DFT results

DFT-HSE06 run on WC-type MoN in P-6m2 finished: DOS near EF (about ±0.2 eV) = 0.435 states/eV per atom, average electron speed at the Fermi level = 7.828 10⁵ m/s
r2SCAN+D3(BJ)-ATM run on PtTaSe3Te in Cm finished: DOS near EF (about ±0.2 eV) = 0.557 states/eV per atom
PBEsol+D3(BJ) run on HgZnPb2As4 in I-4 finished: DOS near EF (about ±0.2 eV) = 0.110 states/eV per atom
r2SCAN+SOC run on AlGa3Ca2 in Cm finished: DOS near EF (about ±0.2 eV) = 0.288 states/eV per atom
DFT-HSE06 run on Ag2La4O in I4/mmm finished: DOS near EF (about ±0.2 eV) = 0.665 states/eV per atom, arithmetic mean of the Voigt and Reuss shear moduli = 19.54 GPa, Young's modulus E in the Hill approximation = 52.83 GPa, C11 = 89.72 GPa, C12 = 36.79 GPa, C13 = 49.11 GPa
LDA (VWN) run on PtRhHf in Imm2 finished: DOS near EF (about ±0.2 eV) = 0.945 states/eV per atom, average electron speed at the Fermi level = 2.896 10⁵ m/s
WC run on Zr2MoAg in P4/mmm finished: DOS near EF (about ±0.2 eV) = 0.875 states/eV per atom, average electron speed at the Fermi level = 3.712 10⁵ m/s
PBEsol+SOC run on Pt2Ti2Mg in Immm finished: DOS near EF (about ±0.2 eV) = 0.917 states/eV per atom, maximum spin magnetic moment on a single atom = 0.333 μB, largest magnitude of the atomic orbital moment μL = 0.005 μB
HSE12s run on Ni2SrSb2 in P-3m1 finished: DOS near EF (about ±0.2 eV) = 0.473 states/eV per atom
DFT-r2SCAN run on RuZr2Si2 in Immm finished: DOS near EF (about ±0.2 eV) = 0.514 states/eV per atom, directionally averaged bare plasma frequency = 3.434 eV, ρ0λ averaged over transport directions = 17.14 10⁻¹⁶ Ω m²
DFT-PBEsol run on Mg4TiAg in P4/mmm finished: DOS near EF (about ±0.2 eV) = 0.638 states/eV per atom, arithmetic mean of the Voigt and Reuss shear moduli = 32.59 GPa, Young's modulus E in the Hill approximation = 81.79 GPa, C11 = 92.38 GPa, C12 = 35.57 GPa, C13 = 47.08 GPa
DFT-r2SCAN run on half-Heusler BiMgCu in F-43m, at 3 gigapascals finished: DOS near EF (about ±0.2 eV) = 0.143 states/eV per atom
DFT-PBEsol run on RuTi3 in Immm finished: DOS near EF (about ±0.2 eV) = 1.095 states/eV per atom, average electron speed at the Fermi level = 2.766 10⁵ m/s, arithmetic mean of the Voigt and Reuss shear moduli = 77.66 GPa, Young's modulus E in the Hill approximation = 200.3 GPa, directionally averaged bare plasma frequency = 4.425 eV, ρ0λ averaged over transport directions = 8.634 10⁻¹⁶ Ω m²
DFT (LDA) run on LaY in P-6m2 finished: DOS near EF (about ±0.2 eV) = 1.780 states/eV per atom, average electron speed at the Fermi level = 2.885 10⁵ m/s
DFT-r2SCAN run on C40 vanadium disilicide in P6_222 finished: DOS near EF (about ±0.2 eV) = 0.545 states/eV per atom
DFT-PBEsol run on NiCo2Si2 in P3m1, on the lattice of NiCo2Ge2 finished: DOS near EF (about ±0.2 eV) = 0.852 states/eV per atom, directionally averaged bare plasma frequency = 3.993 eV, basal-plane Drude plasma energy ħω_p = 4.369 eV, unscreened plasma frequency along c = 3.106 eV, ρ0λ averaged over transport directions = 10.69 10⁻¹⁶ Ω m², basal-plane ρλ = 8.882 10⁻¹⁶ Ω m²